AsBa4BrClRh (P2/m); PBEsol (remark: doubtful); ⟨ε_∞⟩ 7.392; orientationally averaged refractive index in the long-wavelength limit 2.719
GeNbTi (P4/nmm); PBEsol; volume per atom 16.0 Å3/atom